First-principles data

Calculations on a neutral Ti vacancy (site 1 of 2) in NaLaTi2O6 (R3) (40-atom cell) with DFT-LDA yield a total spin moment per cell of 3.993 μB and a largest local spin magnetic moment μ_spin of 0.616 μB.